Calculated properties

G0W0@ωB97X-D3(BJ)//ωB97X-D3(BJ) gives gaseous Mo(MeCp) (name: (methylcyclopentadienyl)molybdenum) (remark: not checked against measurements) a binding energy of the occupied level numbered 13 from the HOMO, degenerate sets counted once of 13.5 eV, a binding energy of the occupied level numbered 14 from the HOMO, degenerate sets counted once of 14.4 eV, a binding energy of the occupied level numbered 15 from the HOMO, degenerate sets counted once of 14.4 eV, a binding energy of the occupied level numbered 16 from the HOMO, degenerate sets counted once of 16.5 eV, a binding energy of the occupied level numbered 17 from the HOMO, degenerate sets counted once of 17.4 eV and a binding energy of the occupied level numbered 18 from the HOMO, degenerate sets counted once of 17.8 eV.
G0W0@ωB97X-D3(BJ)//ωB97X-D3(BJ) predicts that gaseous MoMeF2 (name: difluoro(methyl)molybdenum) (remark: not checked against measurements) has a binding energy of the occupied level numbered 13 from the HOMO, degenerate sets counted once of 15.6 eV, a binding energy of the occupied level numbered 14 from the HOMO, degenerate sets counted once of 16.0 eV, a binding energy of the occupied level numbered 15 from the HOMO, degenerate sets counted once of 22.4 eV, a binding energy of the occupied level numbered 16 from the HOMO, degenerate sets counted once of 35.3 eV and a binding energy of the occupied level numbered 17 from the HOMO, degenerate sets counted once of 35.8 eV.
G0W0@ωB97X-D3(BJ)//ωB97X-D3(BJ) predicts that gaseous Co(O)H2 (name: dihydridooxocobalt) (remark: not checked against measurements; a species has a lower, rearranged form) has a binding energy of the occupied level numbered 13 from the HOMO, degenerate sets counted once of 13.8 eV, a binding energy of the occupied level numbered 14 from the HOMO, degenerate sets counted once of 14.0 eV, a binding energy of the occupied level numbered 15 from the HOMO, degenerate sets counted once of 14.5 eV and a binding energy of the occupied level numbered 16 from the HOMO, degenerate sets counted once of 28.5 eV.
G0W0@ωB97X-D3(BJ)//ωB97X-D3(BJ) predicts that gaseous CoI(CO)2 (name: dicarbonyliodocobalt) (remark: not checked against measurements) has a binding energy of the occupied level numbered 13 from the HOMO, degenerate sets counted once of 15.8 eV, a binding energy of the occupied level numbered 14 from the HOMO, degenerate sets counted once of 16.2 eV, a binding energy of the occupied level numbered 15 from the HOMO, degenerate sets counted once of 17.2 eV, a binding energy of the occupied level numbered 16 from the HOMO, degenerate sets counted once of 17.3 eV, a binding energy of the occupied level numbered 17 from the HOMO, degenerate sets counted once of 20.0 eV and a binding energy of the occupied level numbered 18 from the HOMO, degenerate sets counted once of 20.2 eV.
G0W0@ωB97X-D3(BJ)//ωB97X-D3(BJ) gives gaseous BMe2(OEt) (name: ethoxydimethylborane) (remark: not checked against measurements) a binding energy of the occupied level numbered 13 from the HOMO, degenerate sets counted once of 20.6 eV, a binding energy of the occupied level numbered 14 from the HOMO, degenerate sets counted once of 22.1 eV, a binding energy of the occupied level numbered 15 from the HOMO, degenerate sets counted once of 22.8 eV, a binding energy of the occupied level numbered 16 from the HOMO, degenerate sets counted once of 24.4 eV and a binding energy of the occupied level numbered 17 from the HOMO, degenerate sets counted once of 31.5 eV.
G0W0@ωB97X-D3(BJ)//ωB97X-D3(BJ) gives gaseous TiCpF2 (name: (cyclopentadienyl)difluorotitanium) (remark: not checked against measurements) a binding energy of the occupied level numbered 13 from the HOMO, degenerate sets counted once of 18.2 eV, a binding energy of the occupied level numbered 14 from the HOMO, degenerate sets counted once of 18.7 eV, a binding energy of the occupied level numbered 15 from the HOMO, degenerate sets counted once of 23.2 eV, a binding energy of the occupied level numbered 16 from the HOMO, degenerate sets counted once of 27.7 eV and a binding energy of the occupied level numbered 17 from the HOMO, degenerate sets counted once of 34.7 eV.
G0W0@ωB97X-D3(BJ)//ωB97X-D3(BJ) predicts that gaseous Ru(dmbd) (name: (2,3-dimethylbutadiene)ruthenium) (remark: not checked against measurements) has a binding energy of the occupied level numbered 13 from the HOMO, degenerate sets counted once of 15.6 eV, a binding energy of the occupied level numbered 14 from the HOMO, degenerate sets counted once of 16.2 eV, a binding energy of the occupied level numbered 15 from the HOMO, degenerate sets counted once of 19.4 eV, a binding energy of the occupied level numbered 16 from the HOMO, degenerate sets counted once of 21.1 eV, a binding energy of the occupied level numbered 17 from the HOMO, degenerate sets counted once of 22.2 eV and a binding energy of the occupied level numbered 18 from the HOMO, degenerate sets counted once of 23.4 eV.
G0W0@ωB97X-D3(BJ)//ωB97X-D3(BJ) predicts that gaseous Hf(EtCp) (name: (ethylcyclopentadienyl)hafnium) (remark: not checked against measurements) has a binding energy of the occupied level numbered 13 from the HOMO, degenerate sets counted once of 16.9 eV, a binding energy of the occupied level numbered 14 from the HOMO, degenerate sets counted once of 17.8 eV, a binding energy of the occupied level numbered 15 from the HOMO, degenerate sets counted once of 18.2 eV, a binding energy of the occupied level numbered 16 from the HOMO, degenerate sets counted once of 20.6 eV, a binding energy of the occupied level numbered 17 from the HOMO, degenerate sets counted once of 22.6 eV and a binding energy of the occupied level numbered 18 from the HOMO, degenerate sets counted once of 24.9 eV.
G0W0@ωB97X-D3(BJ)//ωB97X-D3(BJ) gives gaseous Si(NEt2)(OMe)2 (name: (diethylamido)dimethoxosilicon) (remark: not checked against measurements) a binding energy of the occupied level numbered 13 from the HOMO, degenerate sets counted once of 13.5 eV, a binding energy of the occupied level numbered 14 from the HOMO, degenerate sets counted once of 14.0 eV, a binding energy of the occupied level numbered 15 from the HOMO, degenerate sets counted once of 14.6 eV, a binding energy of the occupied level numbered 16 from the HOMO, degenerate sets counted once of 15.3 eV, a binding energy of the occupied level numbered 17 from the HOMO, degenerate sets counted once of 15.8 eV and a binding energy of the occupied level numbered 18 from the HOMO, degenerate sets counted once of 16.1 eV.
G0W0@ωB97X-D3(BJ)//ωB97X-D3(BJ) gives gaseous PPhCl2 (name: dichloro(phenyl)phosphine) a binding energy of the occupied level numbered 13 from the HOMO, degenerate sets counted once of 15.8 eV, a binding energy of the occupied level numbered 14 from the HOMO, degenerate sets counted once of 17.4 eV and a binding energy of the occupied level numbered 15 from the HOMO, degenerate sets counted once of 18.8 eV.
G0W0@ωB97X-D3(BJ)//ωB97X-D3(BJ) predicts that gaseous MoOCl(NEt2) (name: chloro(diethylamido)oxomolybdenum) (remark: not checked against measurements; a ground state's spin is unsure) has a binding energy of the occupied level numbered 13 from the HOMO, degenerate sets counted once of 12.8 eV, a binding energy of the occupied level numbered 14 from the HOMO, degenerate sets counted once of 12.9 eV, a binding energy of the occupied level numbered 15 from the HOMO, degenerate sets counted once of 13.3 eV, a binding energy of the occupied level numbered 16 from the HOMO, degenerate sets counted once of 13.4 eV, a binding energy of the occupied level numbered 17 from the HOMO, degenerate sets counted once of 13.4 eV and a binding energy of the occupied level numbered 18 from the HOMO, degenerate sets counted once of 13.6 eV.
G0W0@ωB97X-D3(BJ)//ωB97X-D3(BJ) gives gaseous TaCl3(OtBu) (name: (tert-butoxo)trichlorotantalum) (remark: not checked against measurements) a binding energy of the occupied level numbered 13 from the HOMO, degenerate sets counted once of 13.7 eV, a binding energy of the occupied level numbered 14 from the HOMO, degenerate sets counted once of 14.2 eV, a binding energy of the occupied level numbered 15 from the HOMO, degenerate sets counted once of 14.8 eV, a binding energy of the occupied level numbered 16 from the HOMO, degenerate sets counted once of 16.2 eV, a binding energy of the occupied level numbered 17 from the HOMO, degenerate sets counted once of 16.8 eV and a binding energy of the occupied level numbered 18 from the HOMO, degenerate sets counted once of 19.3 eV.
G0W0@ωB97X-D3(BJ)//ωB97X-D3(BJ) gives gaseous La(NMe2)3 (name: tris(dimethylamido)lanthanum) (remark: not checked against measurements) a binding energy of the occupied level numbered 13 from the HOMO, degenerate sets counted once of 24.2 eV, a binding energy of the occupied level numbered 14 from the HOMO, degenerate sets counted once of 24.6 eV, a binding energy of the occupied level numbered 15 from the HOMO, degenerate sets counted once of 26.4 eV and a binding energy of the occupied level numbered 16 from the HOMO, degenerate sets counted once of 26.9 eV.
G0W0@ωB97X-D3(BJ)//ωB97X-D3(BJ) gives gaseous W(NtBu)2 (name: bis(tert-butylimido)tungsten) (remark: not checked against measurements; spin-contaminated) a binding energy of the occupied level numbered 13 from the HOMO, degenerate sets counted once of 15.6 eV, a binding energy of the occupied level numbered 14 from the HOMO, degenerate sets counted once of 17.7 eV, a binding energy of the occupied level numbered 15 from the HOMO, degenerate sets counted once of 22.3 eV, a binding energy of the occupied level numbered 16 from the HOMO, degenerate sets counted once of 22.8 eV and a binding energy of the occupied level numbered 17 from the HOMO, degenerate sets counted once of 26.6 eV.
G0W0@ωB97X-D3(BJ)//ωB97X-D3(BJ) predicts that gaseous SiCl3(NMe2) (name: trichloro(dimethylamino)silane) has a binding energy of the occupied level numbered 13 from the HOMO, degenerate sets counted once of 16.3 eV and a binding energy of the occupied level numbered 14 from the HOMO, degenerate sets counted once of 17.9 eV.
G0W0@ωB97X-D3(BJ)//ωB97X-D3(BJ) gives gaseous iPrCpH (name: 1-isopropylcyclopentadiene) a binding energy of the occupied level numbered 13 from the HOMO, degenerate sets counted once of 17.3 eV, a binding energy of the occupied level numbered 14 from the HOMO, degenerate sets counted once of 18.0 eV and a binding energy of the occupied level numbered 15 from the HOMO, degenerate sets counted once of 19.7 eV.
G0W0@ωB97X-D3(BJ)//ωB97X-D3(BJ) gives gaseous WCl5(C2H4) (name: pentachloro(ethylene)tungsten) (remark: not checked against measurements) a binding energy of the occupied level numbered 13 from the HOMO, degenerate sets counted once of 14.4 eV, a binding energy of the occupied level numbered 14 from the HOMO, degenerate sets counted once of 15.0 eV, a binding energy of the occupied level numbered 15 from the HOMO, degenerate sets counted once of 16.1 eV, a binding energy of the occupied level numbered 16 from the HOMO, degenerate sets counted once of 17.6 eV, a binding energy of the occupied level numbered 17 from the HOMO, degenerate sets counted once of 20.8 eV and a binding energy of the occupied level numbered 18 from the HOMO, degenerate sets counted once of 24.4 eV.
G0W0@ωB97X-D3(BJ)//ωB97X-D3(BJ) predicts that gaseous WF2Cl4 (name: tetrachlorodifluorotungsten) (remark: not checked against measurements) has a binding energy of the occupied level numbered 13 from the HOMO, degenerate sets counted once of 26.1 eV, a binding energy of the occupied level numbered 14 from the HOMO, degenerate sets counted once of 36.6 eV and a binding energy of the occupied level numbered 15 from the HOMO, degenerate sets counted once of 37.4 eV.
G0W0@ωB97X-D3(BJ)//ωB97X-D3(BJ) gives gaseous Ir(PF3)3 (name: tris(trifluorophosphine)iridium) (remark: not checked against measurements) a binding energy of the occupied level numbered 13 from the HOMO, degenerate sets counted once of 16.5 eV, a binding energy of the occupied level numbered 14 from the HOMO, degenerate sets counted once of 17.6 eV, a binding energy of the occupied level numbered 15 from the HOMO, degenerate sets counted once of 18.8 eV, a binding energy of the occupied level numbered 16 from the HOMO, degenerate sets counted once of 19.5 eV, a binding energy of the occupied level numbered 17 from the HOMO, degenerate sets counted once of 19.6 eV and a binding energy of the occupied level numbered 18 from the HOMO, degenerate sets counted once of 22.8 eV.
G0W0@ωB97X-D3(BJ)//ωB97X-D3(BJ) predicts that gaseous SiF3(hmds) (name: (bis(trimethylsilyl)amino)trifluorosilane) has a binding energy of the occupied level numbered 13 from the HOMO, degenerate sets counted once of 15.3 eV, a binding energy of the occupied level numbered 14 from the HOMO, degenerate sets counted once of 15.6 eV, a binding energy of the occupied level numbered 15 from the HOMO, degenerate sets counted once of 15.7 eV, a binding energy of the occupied level numbered 16 from the HOMO, degenerate sets counted once of 15.8 eV, a binding energy of the occupied level numbered 17 from the HOMO, degenerate sets counted once of 16.4 eV and a binding energy of the occupied level numbered 18 from the HOMO, degenerate sets counted once of 17.2 eV.